Computed values

## SrMg2CrN4 in Pmn21, (110) surface, 8.8 Å film
MS-PBEl results
ionization potential: 2.6 eV

## Mg3BN3 in P63/m, (0001) surface, 4.5 Å film
PBEsol+D3(BJ) results
ionization potential: 4.8 eV

## (100)-oriented tetragonal MoRbPO5Cl surface in P4/nmm, no. 129, slab thickness = 12.9 Å
r2SCAN meta-GGA results
ionization potential: 5.7 eV

## FeSeS in P213, (001) surface, 11.0 Å film
r2SCAN meta-GGA results
ionization potential: 5.2 eV

## (11-20)-oriented hexagonal Ca3SeC3 surface in P-6m2, no. 187, slab thickness = 4.0 Å
HSE06 hybrid DFT results
ionization potential: 3.4 eV

## (10-10)-oriented trigonal Cd2MgSe3 surface in P-3m1, no. 164, slab thickness = 10.3 Å
GGA-PBEsol results
ionization potential: 5.0 eV

## monoclinic CdCaI4 in C2/m, no. 12, two-dimensional (2D) nanosheet, 2-layer slab
TASK results
ionization potential: 7.1 eV

## Sr5O4 in I4/m, (100) surface, 8.2 Å film
HISS+SOC results
ionization potential: 1.4 eV